Pt2TeS3, sheet by SevenNet-l3i5 (machine-learned potential) (remark: doubtful: the cell and its end members may not have kept one structure) → alloy formation energy referenced to the corresponding PtTe2 and PtS2 sheets 25.74 meV atom⁻¹